DFT results

Task: estimate the spin-polarised G₀W₀@r²SCAN result for triclinic bismuth nickel oxide (start: r²SCAN).
Answer: margin from the conduction edge up to the lowest empty d level by G0W0 from r2SCAN 1.81 eV

Task: estimate the spin-polarised G₀W₀@r²SCAN result for Ca2FeSbO6 in P21/c.
Answer: margin from the conduction edge up to the lowest empty d level by G0W0 from r2SCAN 0.00 eV

Q: What does spin-polarised G₀W₀@r²SCAN give for szomolnokite (FeSO4·H2O) in C2/c (start: r²SCAN)?
A: The margin from the conduction edge up to the lowest empty d level by G0W0 from r2SCAN is 0.00 eV.

Q: What does spin-polarised G₀W₀@r²SCAN give for cubic nickel molybdenum oxide Ni2MoO4 in Fd-3m (start: r²SCAN)?
A: The margin from the conduction edge up to the lowest empty d level by G0W0 from r2SCAN is 0.00 eV.

Task: estimate the spin-polarised G₀W₀@r²SCAN result for orthorhombic copper(II) metasilicate in Pmma (start: r²SCAN).
Answer: margin from the conduction edge up to the lowest empty d level by G0W0 from r2SCAN 0.00 eV

Task: estimate the spin-polarised G₀W₀@r²SCAN result for cubic copper chromium vanadium sulfide CuCr4VS8 in F-43m (start: r²SCAN).
Answer: margin from the conduction edge up to the lowest empty d level by G0W0 from r2SCAN 0.00 eV